## NiRu2Ir3 (C2/m)
r²SCAN results
colour CIELAB (L*): 90
colour CIELAB (a*): 0.00
colour CIELAB (b*): 2
colour CIELAB (C*): 2

## Mn3 Rh1 (Immm)
r²SCAN results
colour CIELAB (L*): 80
colour CIELAB (a*): 0.00
colour CIELAB (b*): 3
colour CIELAB (C*): 3

## Bi2 O8 Sb1 Y1 (Cmmm)
r²SCAN results
colour CIELAB (L*): 47
colour CIELAB (a*): -4
colour CIELAB (b*): -4
colour CIELAB (C*): 5

## Bi2 Cu1 Sr1 (I4/mmm)
r²SCAN+rVV10 results
colour CIELAB (L*): 66
colour CIELAB (a*): 23
colour CIELAB (b*): -1
colour CIELAB (C*): 23

## Fe1 La1 Sc2 (P4/mmm)
r²SCAN results
colour CIELAB (L*): 81
colour CIELAB (a*): -2
colour CIELAB (b*): 3
colour CIELAB (C*): 3

## TmAg2In (Fm-3m)
r²SCAN results
colour CIELAB (L*): 82
colour CIELAB (a*): -3
colour CIELAB (b*): 7
colour CIELAB (C*): 8

## La3AsS2 (Immm)
r²SCAN+rVV10 results
colour CIELAB (L*): 47
colour CIELAB (a*): -12
colour CIELAB (b*): -14
colour CIELAB (C*): 18

## SrPt3Au9 (C2/m)
r²SCAN results
colour CIELAB (L*): 79
colour CIELAB (a*): 0.00
colour CIELAB (b*): 3
colour CIELAB (C*): 3

## Mg4NiIr (P4/mmm)
r²SCAN results
colour CIELAB (L*): 76
colour CIELAB (a*): 3
colour CIELAB (b*): -2
colour CIELAB (C*): 4

## Ca2 Ga1 Ni4 P3 (P-4m2)
r²SCAN results
colour CIELAB (L*): 74
colour CIELAB (a*): -1
colour CIELAB (b*): 12
colour CIELAB (C*): 12

## Cu1 La2 Ni1 Pd1 (P2<sub>1</sub>/m)
r²SCAN results
colour CIELAB (L*): 77
colour CIELAB (a*): -1
colour CIELAB (b*): 1
colour CIELAB (C*): 2

## Ag1 Cu1 Mg1 (P4/nmm)
r²SCAN results
colour CIELAB (L*): 87
colour CIELAB (a*): 8
colour CIELAB (b*): 10
colour CIELAB (C*): 13

## La6 Mg2 N1 O1 (Fm-3m)
r²SCAN+rVV10 results
colour CIELAB (L*): 84
colour CIELAB (a*): -3
colour CIELAB (b*): 6
colour CIELAB (C*): 6

## Ca2PtSn3 (Cm)
r²SCAN results
colour CIELAB (L*): 79
colour CIELAB (a*): 0.00
colour CIELAB (b*): 0.00
colour CIELAB (C*): 0.00

## Pr1 Re4 Si2 (Cmmm)
r²SCAN results
colour CIELAB (L*): 71
colour CIELAB (a*): 1
colour CIELAB (b*): -5
colour CIELAB (C*): 5

## Mo1 V2 (C2/m)
r²SCAN results
colour CIELAB (L*): 82
colour CIELAB (a*): -1
colour CIELAB (b*): 4
colour CIELAB (C*): 4

## Au2 Cs2 Tl1 (C2/c)
r²SCAN results
colour CIELAB (L*): 72
colour CIELAB (a*): -4
colour CIELAB (b*): 4
colour CIELAB (C*): 5

## Mo2 Nb5 W5 (C2/m)
r²SCAN results
colour CIELAB (L*): 80
colour CIELAB (a*): 2
colour CIELAB (b*): 0.00
colour CIELAB (C*): 2

## Sn3AsTeSe (P21/m)
r²SCAN+rVV10 results
colour CIELAB (L*): 82
colour CIELAB (a*): -3
colour CIELAB (b*): -2
colour CIELAB (C*): 3

## Am1 Li1 Se2 (R-3m)
r²SCAN results
colour CIELAB (L*): 55
colour CIELAB (a*): -4
colour CIELAB (b*): 8
colour CIELAB (C*): 8

## Pd5 Sb1 (C2/m)
r²SCAN results
colour CIELAB (L*): 81
colour CIELAB (a*): 1
colour CIELAB (b*): 6
colour CIELAB (C*): 6

## Au1 Mg3 Pt2 Sc3 (P-62m)
r²SCAN results
colour CIELAB (L*): 83
colour CIELAB (a*): 0.00
colour CIELAB (b*): 8
colour CIELAB (C*): 8

## Bi1 N2 S1 Zr4 (P-6m2)
r²SCAN results
colour CIELAB (L*): 80
colour CIELAB (a*): 1
colour CIELAB (b*): 5
colour CIELAB (C*): 5

## Al4 Pd1 Zn1 (I4<sub>1</sub>/amd)
r²SCAN results
colour CIELAB (L*): 71
colour CIELAB (a*): 3
colour CIELAB (b*): -17
colour CIELAB (C*): 18

## Ca2 Hf1 P4 Zr1 (P2/m)
r²SCAN results
colour CIELAB (L*): 72
colour CIELAB (a*): -4
colour CIELAB (b*): 18
colour CIELAB (C*): 19

## Fe1 Ru1 V6 (Cmmm)
r²SCAN results
colour CIELAB (L*): 83
colour CIELAB (a*): 0.00
colour CIELAB (b*): 5
colour CIELAB (C*): 5

## Cu1 Ta2 Zn1 (P4mm)
r²SCAN results
colour CIELAB (L*): 78
colour CIELAB (a*): 2
colour CIELAB (b*): 2
colour CIELAB (C*): 3

## La2Pd4Ga3Sb (P-4m2)
r²SCAN results
colour CIELAB (L*): 81
colour CIELAB (a*): -2
colour CIELAB (b*): 18
colour CIELAB (C*): 18

## Co1 Ga6 Y1 (P4/mmm)
r²SCAN results
colour CIELAB (L*): 81
colour CIELAB (a*): 0.00
colour CIELAB (b*): 2
colour CIELAB (C*): 2

## LaAg4Au (F-43m)
r²SCAN results
colour CIELAB (L*): 76
colour CIELAB (a*): 7
colour CIELAB (b*): -3
colour CIELAB (C*): 8

## Mo2SiP (Imm2)
r²SCAN results
colour CIELAB (L*): 74
colour CIELAB (a*): 1
colour CIELAB (b*): -5
colour CIELAB (C*): 5

## Al2 Ni3 Pd1 Ti2 (P-4m2)
r²SCAN results
colour CIELAB (L*): 74
colour CIELAB (a*): 0.00
colour CIELAB (b*): -2
colour CIELAB (C*): 2